Relaxed structures from a DFT study of Ni on Ga's site at the Ga core of the 30° Shockley partial in GaP (F-43m)

They can include metastable forms and reference structures, such as a clean host or a free molecule. Learned potentials proposed many of the starting structures, and made any amorphous part.

The defect in the dipole's cell (Ga287NiP288, charge +3), relaxed in r2SCAN:
576
Lattice="20.6184 -18.908 0.9328 19.5518 18.908 -0.8187 0 0 15.4207" pbc="T T T"
P 12.014 9.044 -0.333
Ga 27.622 9.818 -0.28
P 16.532 5.9 -0.167
Ga 25.428 6.686 -0.174
P 18.736 9.039 -0.158
P 25.408 9.035 -0.195
Ga 14.256 9.827 -0.228
P 14.28 12.203 -0.218
Ga 23.188 12.961 -0.152
Ga 16.596 3.543 -0.096
Ga 23.272 3.538 -0.058
P 23.218 5.892 -0.127
Ga 18.761 6.679 -0.133
Ga 20.963 9.82 -0.15
P 20.966 12.179 -0.129
Ga 16.527 12.975 -0.145
P 16.584 15.342 -0.078
P 23.209 15.319 -0.087
P 21.066 2.745 -0.042
Ga 18.832 16.137 -0.045
P 12.474 -0.444 0.145
P 18.974 -0.397 0.082
P 25.71 -0.389 0.136
Ga 14.63 0.396 0.065
Ga 21.186 0.389 0.076
P 16.889 -3.541 0.211
P 23.608 -3.537 0.236
Ga 19.105 -2.754 0.187
Ga 27.91 0.461 0.172
Ga 12.495 -2.81 0.278
Ga 25.835 -2.747 0.286
P 28.166 -6.669 0.413
Ga 10.317 -6.061 0.445
Ga 30.399 -5.85 0.516
P 10.348 -3.747 0.452
P 30.41 -3.435 0.452
P 8.073 -6.75 0.564
Ga 5.864 -2.795 0.678
Ga 32.663 -2.669 0.763
P 5.904 -0.417 0.812
Ga 3.757 0.423 0.909
P 39.623 -0.4 1.024
P 32.847 -0.237 1.04
Ga 37.426 0.414 1.065
P 4.062 2.771 1.142
Ga 6.334 3.538 1.215
P 6.387 5.902 1.321
Ga 33.173 3.591 1.403
P 33.197 5.941 1.459
Ga 8.641 6.653 1.508
P 9.212 -0.606 1.612
P 10.987 2.694 1.629
Ga 28.749 6.732 1.624
P 28.746 9.071 1.633
Ga 10.894 9.847 1.57
P 31.016 2.679 1.654
Ga 13.214 3.527 1.742
P 13.162 5.891 1.667
P 26.55 5.915 1.747
Ga 15.398 6.68 1.744
P 15.383 9.046 1.712
Ga 24.294 9.818 1.741
Ga 26.58 3.564 1.825
P 19.881 5.893 1.805
Ga 22.1 6.677 1.799
P 22.076 9.034 1.776
Ga 17.619 9.824 1.765
P 17.634 12.188 1.785
P 24.292 12.171 1.76
Ga 19.867 12.972 1.808
P 17.724 2.749 1.857
P 24.39 2.75 1.877
Ga 19.943 3.535 1.873
P 19.915 15.334 1.875
Ga 22.145 16.131 1.867
P 15.657 -0.399 2.045
P 22.314 -0.405 2.015
Ga 11.304 0.37 1.998
Ga 17.867 0.395 2.012
Ga 24.51 0.396 2.008
P 18.024 -16.131 2.084
Ga 20.254 -15.334 2.064
P 20.233 -3.544 2.125
Ga 15.781 -2.757 2.141
Ga 22.454 -2.762 2.139
Ni 31.05 0.516 2.054
P 20.307 -12.974 2.151
Ga 15.875 -12.184 2.205
Ga 22.542 -12.189 2.169
P 15.867 -9.83 2.236
P 22.561 -9.824 2.205
Ga 18.093 -9.043 2.199
P 18.067 -6.686 2.19
P 24.795 -6.67 2.239
Ga 20.292 -5.902 2.182
P 13.576 -3.562 2.223
P 27.009 -3.487 2.248
P 29.05 -0.231 2.19
Ga 24.799 -9.044 2.256
Ga 13.615 -5.919 2.26
Ga 27.035 -5.88 2.318
Ga 9.19 -2.894 2.303
Ga 29.256 -2.666 2.342
P 29.28 -9.869 2.405
Ga 11.419 -9.07 2.364
P 11.406 -6.725 2.393
P 31.53 -6.669 2.461
Ga 6.958 -5.967 2.505
Ga 33.775 -5.897 2.62
P 6.974 -3.616 2.554
Ga 7.21 0.386 2.624
P 33.823 -3.509 2.671
Ga 36.097 -2.761 2.782
P 2.727 -0.408 2.84
Ga 0.533 0.409 2.881
P 36.285 -0.396 2.959
Ga 34.105 0.448 2.969
P 7.5 2.705 3.131
P 34.283 2.794 3.285
Ga 32.097 6.722 3.403
Ga 9.781 3.438 3.482
Ga 29.858 3.631 3.51
P 9.775 5.83 3.466
P 29.871 5.967 3.517
P 12.014 9.041 3.521
Ga 12.013 6.656 3.57
Ga 14.253 9.831 3.623
Ga 27.629 9.833 3.578
P 14.272 12.21 3.628
P 14.352 2.742 3.713
P 27.69 2.77 3.75
P 16.526 5.894 3.689
P 23.223 5.896 3.729
Ga 18.756 6.677 3.724
Ga 25.431 6.695 3.678
P 18.737 9.039 3.698
P 25.413 9.046 3.66
Ga 20.965 9.823 3.706
P 20.976 12.185 3.727
Ga 16.519 12.975 3.71
Ga 23.202 12.972 3.704
P 21.07 2.747 3.815
Ga 16.586 3.532 3.763
Ga 23.274 3.541 3.798
P 16.57 15.341 3.776
P 23.253 15.335 3.767
Ga 18.815 16.133 3.812
P 19.008 -0.4 3.938
Ga 14.478 0.391 3.942
Ga 21.21 0.392 3.936
P 21.339 -16.135 3.986
Ga 16.943 -15.321 4.03
Ga 23.581 -15.34 4.008
Ga 19.116 -2.757 4.044
P 12.234 -0.419 4.042
P 25.56 -0.415 3.983
Ga 27.709 0.404 3.983
P 16.976 -12.968 4.115
P 23.645 -12.98 4.1
Ga 19.202 -12.181 4.086
P 19.205 -9.824 4.123
Ga 21.435 -9.044 4.128
P 21.413 -6.686 4.118
Ga 16.956 -5.904 4.119
P 23.585 -3.553 4.089
P 16.904 -3.548 4.065
Ga 12.442 -2.772 4.138
Ga 25.806 -2.765 4.138
Ga 25.888 -12.205 4.171
P 25.916 -9.835 4.196
Ga 14.762 -9.049 4.174
P 14.74 -6.698 4.171
Ga 23.643 -5.912 4.151
P 12.545 -9.848 4.254
Ga 28.158 -9.06 4.306
P 28.168 -6.675 4.266
Ga 10.261 -5.901 4.309
P 10.223 -3.513 4.322
P 30.437 -3.473 4.294
P 8.063 -6.725 4.422
Ga 30.406 -5.87 4.36
Ga 5.936 -2.796 4.529
Ga 32.712 -2.752 4.61
P 6.18 -0.428 4.626
Ga 3.933 0.395 4.736
Ga 30.871 0.62 4.793
P 32.958 -0.385 4.868
P 39.567 -0.404 4.888
Ga 37.378 0.415 4.921
P 4.091 2.757 4.989
Ga 6.35 3.526 5.056
Ga 33.194 3.632 5.22
P 6.395 5.894 5.164
P 33.209 5.967 5.309
P 30.983 2.869 5.4
Ga 8.644 6.652 5.355
Ga 10.893 9.843 5.425
P 10.946 2.67 5.51
P 13.15 5.875 5.527
Ga 28.756 6.715 5.475
P 28.751 9.059 5.484
Ga 13.195 3.505 5.608
P 26.551 5.919 5.602
Ga 15.389 6.673 5.599
P 15.377 9.042 5.564
P 22.074 9.032 5.632
Ga 17.615 9.821 5.619
Ga 24.293 9.814 5.598
P 17.632 12.187 5.637
P 24.287 12.166 5.622
P 17.727 2.75 5.71
P 24.389 2.751 5.739
Ga 19.945 3.536 5.728
Ga 26.575 3.571 5.66
P 19.882 5.893 5.66
Ga 22.101 6.677 5.654
Ga 19.866 12.972 5.659
P 19.917 15.335 5.723
Ga 22.149 16.136 5.709
P 15.675 -0.404 5.844
P 29.012 -0.367 5.849
Ga 17.878 0.395 5.837
P 18.012 -16.133 5.943
Ga 20.242 -15.333 5.923
P 22.304 -0.404 5.899
Ga 24.495 0.398 5.901
P 20.299 -12.975 6.006
Ga 22.532 -12.188 6.026
Ga 20.293 -5.901 6.041
P 13.578 -3.567 6.045
P 20.234 -3.543 5.987
Ga 15.782 -2.761 5.981
Ga 22.454 -2.762 6
Ga 11.18 0.361 6.048
Ga 15.88 -12.167 6.055
P 15.873 -9.817 6.094
P 22.552 -9.828 6.06
Ga 24.789 -9.053 6.113
Ga 18.096 -9.036 6.056
P 18.069 -6.681 6.05
P 24.782 -6.687 6.092
Ga 13.619 -5.923 6.099
P 26.985 -3.535 6.09
Ga 29.216 -2.724 6.139
Ga 11.42 -9.075 6.182
P 11.409 -6.731 6.183
Ga 27.017 -5.906 6.168
P 29.28 -9.872 6.256
P 31.53 -6.678 6.317
Ga 6.952 -5.978 6.376
P 6.952 -3.631 6.449
Ga 9.159 -2.891 6.372
Ga 33.779 -5.92 6.487
P 33.829 -3.544 6.548
Ga 36.092 -2.77 6.644
P 2.747 -0.4 6.634
Ga 0.542 0.408 6.694
Ga 7.083 0.403 6.677
P 36.244 -0.397 6.828
Ga 34.063 0.462 6.846
P 7.464 2.732 7.008
P 9.158 -0.6 7.058
P 34.245 2.803 7.128
P 9.766 5.842 7.324
Ga 32.101 6.75 7.254
Ga 9.758 3.458 7.351
Ga 29.864 3.618 7.358
P 29.888 5.956 7.382
Ga 12.009 6.659 7.426
P 12.013 9.04 7.377
Ga 27.627 9.811 7.433
P 16.53 5.903 7.544
Ga 25.43 6.687 7.536
P 25.41 9.035 7.517
Ga 14.255 9.823 7.482
P 14.278 12.197 7.492
P 14.374 2.743 7.568
P 27.704 2.787 7.591
Ga 16.596 3.545 7.616
P 23.22 5.894 7.587
Ga 18.76 6.68 7.579
P 18.735 9.04 7.553
Ga 20.962 9.82 7.562
P 20.965 12.179 7.583
Ga 16.523 12.974 7.565
Ga 23.187 12.96 7.56
P 16.58 15.342 7.632
P 23.209 15.318 7.624
P 21.066 2.746 7.674
Ga 23.272 3.54 7.656
Ga 18.828 16.137 7.666
P 21.343 -16.137 7.834
P 18.971 -0.396 7.803
P 25.687 -0.402 7.818
Ga 14.63 0.397 7.778
Ga 21.181 0.39 7.804
Ga 27.87 0.45 7.757
Ga 16.926 -15.324 7.882
Ga 23.587 -15.345 7.853
P 23.646 -12.984 7.947
Ga 19.198 -12.183 7.942
P 16.889 -3.539 7.923
P 23.602 -3.543 7.944
Ga 19.105 -2.753 7.901
P 12.475 -0.444 7.857
P 16.969 -12.969 7.967
Ga 25.892 -12.217 8.02
P 19.207 -9.825 7.978
P 25.916 -9.845 8.049
Ga 14.756 -9.037 8.03
Ga 21.436 -9.044 7.985
P 14.728 -6.684 8.029
P 21.42 -6.683 7.974
Ga 16.948 -5.897 7.976
Ga 23.65 -5.907 8.005
Ga 12.496 -2.81 7.989
Ga 25.83 -2.764 7.986
P 12.531 -9.813 8.111
P 28.164 -6.684 8.119
P 30.416 -3.473 8.13
Ga 28.158 -9.068 8.16
Ga 10.318 -6.062 8.156
Ga 30.401 -5.874 8.211
P 10.348 -3.748 8.163
P 8.076 -6.755 8.276
Ga 5.864 -2.797 8.391
Ga 32.69 -2.778 8.47
P 5.904 -0.419 8.524
Ga 3.757 0.422 8.619
P 39.6 -0.399 8.735
P 32.942 -0.399 8.754
Ga 37.395 0.412 8.77
P 4.062 2.769 8.853
Ga 6.334 3.537 8.925
P 6.386 5.899 9.031
Ga 33.216 3.652 9.088
Ga 30.974 0.637 9.248
P 33.214 5.981 9.16
Ga 8.64 6.651 9.218
P 9.212 -0.607 9.323
P 10.986 2.694 9.34
P 30.992 2.918 9.306
Ga 28.764 6.715 9.334
P 28.754 9.058 9.346
Ga 10.891 9.843 9.281
P 13.16 5.893 9.379
P 15.38 9.048 9.426
Ga 13.213 3.529 9.454
Ga 26.588 3.566 9.521
P 19.882 5.894 9.517
P 26.56 5.913 9.457
Ga 15.396 6.682 9.456
Ga 22.102 6.678 9.512
P 22.077 9.034 9.488
Ga 17.617 9.824 9.476
Ga 24.297 9.816 9.453
P 17.631 12.189 9.496
P 24.294 12.17 9.471
Ga 19.865 12.972 9.518
P 24.402 2.748 9.589
P 17.725 2.751 9.57
Ga 19.944 3.537 9.587
P 19.913 15.334 9.585
Ga 22.144 16.131 9.577
P 22.343 -0.401 9.733
Ga 11.304 0.37 9.709
Ga 17.867 0.397 9.729
Ga 24.55 0.395 9.727
P 18.008 -16.134 9.791
Ga 20.244 -15.337 9.773
P 20.24 -3.539 9.836
P 15.657 -0.398 9.759
P 28.995 -0.386 9.762
P 20.299 -12.978 9.86
Ga 15.886 -12.16 9.909
Ga 22.535 -12.195 9.879
P 15.875 -9.813 9.944
P 22.554 -9.832 9.915
Ga 18.099 -9.033 9.908
P 18.073 -6.678 9.9
P 24.783 -6.688 9.948
Ga 20.296 -5.897 9.892
P 13.577 -3.561 9.934
P 26.99 -3.536 9.949
Ga 15.782 -2.755 9.853
Ga 22.462 -2.759 9.851
Ga 24.79 -9.056 9.965
Ga 13.616 -5.918 9.971
Ga 27.019 -5.91 10.023
Ga 9.191 -2.895 10.014
Ga 29.23 -2.759 10.01
P 29.277 -9.873 10.115
Ga 11.423 -9.07 10.074
P 11.408 -6.726 10.104
P 31.527 -6.678 10.172
Ga 6.961 -5.973 10.218
Ga 33.778 -5.926 10.345
P 6.976 -3.62 10.265
Ga 7.211 0.386 10.334
P 33.826 -3.55 10.403
Ga 36.092 -2.776 10.497
P 2.723 -0.408 10.548
Ga 0.528 0.409 10.586
P 36.265 -0.402 10.682
Ga 34.099 0.464 10.719
P 7.501 2.705 10.842
P 34.256 2.808 10.991
Ga 32.112 6.731 11.118
Ga 9.781 3.439 11.193
P 9.774 5.832 11.178
P 12.011 9.044 11.236
Ga 29.854 3.647 11.27
P 29.887 5.971 11.255
Ga 12.011 6.659 11.283
Ga 14.252 9.829 11.343
Ga 27.638 9.819 11.293
P 14.351 2.742 11.424
P 16.525 5.895 11.4
P 23.23 5.894 11.44
Ga 18.756 6.678 11.434
Ga 25.44 6.691 11.391
P 18.736 9.04 11.407
P 25.418 9.042 11.372
Ga 20.964 9.824 11.416
P 14.271 12.206 11.357
P 20.976 12.185 11.436
Ga 16.518 12.972 11.423
Ga 23.202 12.972 11.413
P 21.079 2.747 11.526
P 27.705 2.783 11.458
Ga 16.585 3.534 11.474
Ga 23.286 3.539 11.51
P 16.569 15.338 11.491
P 23.253 15.335 11.476
Ga 18.815 16.133 11.523
P 19.021 -0.397 11.649
Ga 21.229 0.393 11.65
P 21.335 -16.135 11.694
Ga 16.937 -15.319 11.739
Ga 23.579 -15.341 11.717
P 25.673 -0.405 11.685
Ga 14.475 0.392 11.654
Ga 27.845 0.447 11.671
P 16.971 -12.965 11.823
P 23.643 -12.981 11.81
Ga 19.2 -12.18 11.797
P 19.206 -9.822 11.833
Ga 21.436 -9.042 11.839
P 21.418 -6.681 11.828
Ga 16.96 -5.9 11.83
P 16.908 -3.544 11.776
P 23.601 -3.543 11.799
Ga 12.442 -2.773 11.849
Ga 19.121 -2.754 11.755
Ga 25.829 -2.767 11.846
P 12.232 -0.42 11.753
Ga 25.887 -12.206 11.881
P 25.915 -9.837 11.906
Ga 14.767 -9.043 11.886
P 14.743 -6.693 11.883
Ga 23.649 -5.907 11.86
P 12.551 -9.843 11.968
Ga 28.157 -9.063 12.017
P 28.165 -6.679 11.977
Ga 10.262 -5.904 12.021
P 10.223 -3.515 12.033
P 30.423 -3.473 12.002
P 8.067 -6.735 12.135
Ga 30.403 -5.873 12.07
Ga 5.936 -2.796 12.238
Ga 32.701 -2.77 12.328
P 6.18 -0.427 12.334
Ga 3.934 0.396 12.443
P 32.961 -0.396 12.622
P 39.571 -0.405 12.595
Ga 37.384 0.418 12.634
P 4.091 2.758 12.697
Ga 6.351 3.527 12.765
P 6.396 5.896 12.875
Ga 33.224 3.646 12.964
P 33.217 5.977 13.03
Ga 8.645 6.655 13.067
Ga 10.891 9.853 13.14
Ga 30.998 0.628 13.194
P 10.946 2.67 13.22
P 31.003 2.912 13.186
P 13.15 5.876 13.238
Ga 28.768 6.698 13.216
P 28.756 9.046 13.208
Ga 13.194 3.505 13.318
P 26.558 5.913 13.317
Ga 15.39 6.671 13.311
P 15.379 9.04 13.279
P 22.075 9.032 13.341
Ga 17.617 9.821 13.33
Ga 24.293 9.813 13.306
P 17.634 12.186 13.348
P 24.288 12.165 13.33
P 24.405 2.748 13.449
P 17.728 2.75 13.418
Ga 19.946 3.536 13.435
Ga 26.592 3.567 13.391
P 19.883 5.893 13.368
Ga 22.102 6.677 13.362
Ga 19.868 12.972 13.369
P 19.919 15.335 13.432
Ga 22.15 16.137 13.418
Ga 17.878 0.395 13.543
P 18.009 -16.13 13.65
Ga 20.242 -15.331 13.63
P 15.675 -0.404 13.552
P 22.348 -0.399 13.602
P 28.997 -0.377 13.646
Ga 24.559 0.397 13.606
P 20.299 -12.973 13.717
Ga 22.533 -12.187 13.736
P 20.243 -3.537 13.697
Ga 15.782 -2.761 13.69
Ga 22.465 -2.757 13.71
Ga 15.888 -12.161 13.77
P 15.877 -9.813 13.806
P 22.553 -9.826 13.77
Ga 24.79 -9.051 13.823
Ga 18.101 -9.032 13.767
P 18.074 -6.677 13.761
P 24.784 -6.684 13.804
Ga 13.62 -5.924 13.81
Ga 20.298 -5.896 13.751
P 13.578 -3.568 13.755
P 26.988 -3.531 13.809
Ga 11.178 0.362 13.758
Ga 11.422 -9.079 13.897
P 11.41 -6.734 13.896
Ga 27.019 -5.904 13.879
Ga 29.225 -2.746 13.875
P 29.28 -9.866 13.969
P 31.524 -6.661 14.037
Ga 6.952 -5.978 14.083
Ga 9.159 -2.891 14.082
Ga 33.772 -5.904 14.212
P 6.951 -3.631 14.158
P 33.816 -3.516 14.28
P 2.752 -0.4 14.341
Ga 36.092 -2.769 14.359
Ga 0.55 0.41 14.401
Ga 7.083 0.404 14.386
P 36.282 -0.401 14.546
Ga 34.116 0.454 14.618
P 7.464 2.733 14.718
P 9.157 -0.6 14.768
P 34.27 2.806 14.86
P 9.767 5.844 15.034
Ga 32.099 6.739 14.983
Ga 9.758 3.459 15.061
P 29.896 5.925 15.135
Ga 12.009 6.661 15.136
Ga 29.901 3.568 15.197
P 14.374 2.742 15.277
P 27.712 2.786 15.321
P 21.345 -16.134 15.541
Ga 16.942 -15.319 15.6
Ga 23.589 -15.342 15.562
P 16.975 -12.966 15.682
P 23.649 -12.98 15.657
Ga 19.203 -12.18 15.656
Ga 25.894 -12.212 15.731
P 19.21 -9.822 15.69
Ga 14.755 -9.042 15.743
Ga 21.44 -9.04 15.696
P 14.727 -6.688 15.741
P 21.423 -6.679 15.685
Ga 16.947 -5.899 15.686
Ga 23.654 -5.9 15.718
P 12.531 -9.821 15.826
P 25.919 -9.838 15.76
Ga 28.16 -9.059 15.874
